GaKSe2 (I-42d)
functional: PBEsol
average electron effective mass: 0.26 m0

AgH2O2P (C2/m)
functional: PBE+D4
average electron effective mass: 0.73 m0

Bi2BrCl4I, two-dimensional (2D) nanosheet, in-plane strain: +1%, biaxial
functional: RPBE
average electron effective mass: 0.77 m0

B2InN7Sc4 (Cm)
functional: PBE
average electron effective mass: 0.66 m0

Pb2Pd2ScTa (R3m)
functional: BLYP
average electron effective mass: 0.60 m0

B2O7Sc2Sr (R32), using the BaSc2B2O7 cell parameters
functional: r2SCAN
average electron effective mass: 0.62 m0

indium(II) sulfide (InS) (P6_3/mmc), using the InSe cell parameters
functional: r²SCAN+rVV10+SOC
average electron effective mass: 0.18 m0
experimental value: unstrained InS (orthorhombic, Pnnm): electron mass 0.4 m_e

Mo2S4Se2W (P3m1), +2.25% [1-100] uniaxial strain, lateral dimensions fixed
functional: PBE
average electron effective mass: 0.60 m0

InGa3P4 (R3m), -1.2% uniaxial strain along [1-100]
functional: PBE
average electron effective mass: 0.09 m0

GeS2Sn (Pmc2_1), using the SnGeSe2 cell parameters
functional: MS2
remark: doubtful
average electron effective mass: 0.36 m0

BaCaHf2O6 (P4/mmm)
functional: LDA
average electron effective mass: 0.45 m0

cubic aluminium trifluoride, (001) in-plane biaxial strain of -2%
functional: r²SCAN+D3(BJ)
average electron effective mass: 0.57 m0

Ta2O5 (Pmm2), -1.6% biaxial strain in the (001) plane
functional: LDA
average electron effective mass: 0.57 m0

CdTe2Zn (P3m1), (0001) in-plane biaxial strain of -0.75%
functional: PBE
average electron effective mass: 0.07 m0

InN2Sc (P3m1)
functional: LAK
average electron effective mass: 0.23 m0

Ge3O9Sb2, two-dimensional (2D) nanosheet
functional: PBEsol
average electron effective mass: 5.50 m0

In5N6Sc (Cm)
functional: PBE
average electron effective mass: 0.07 m0

orthorhombic GeS (Pnma), +2.4% biaxial strain in the (100) plane, other dimensions held
functional: GLLB-SC
remark: doubtful
average electron effective mass: 0.70 m0

HfO8Zr3 (C222), (001) in-plane biaxial strain of +2.25%
functional: r2SCAN
average electron effective mass: 0.70 m0

chalcopyrite zinc silicon diarsenide (I-42d)
functional: PBE
average electron effective mass: 0.06 m0

AlBN2 (P3m1), at 5 GPa
functional: r2SCAN
remark: doubtful
average electron effective mass: 0.76 m0

Ge3MgO6Zn2 (P3m1)
functional: vdW-DF-cx
average electron effective mass: 0.79 m0

Ba2SrTi3O9 (Pm), -2.4% biaxial strain in the (001) plane
functional: WC
average electron effective mass: 0.58 m0

F4MnNi (Cmmm)
functional: PBEsol
remark: doubtful
average electron effective mass: 2.40 m0